Simulation summary

Crystal, Space group, Case, Functional, Remark, Calculated bandgap [eV]
TmAuW2O8, Pmmn, nonmagnetic calculation, HSE06, 4f levels left out, 4.54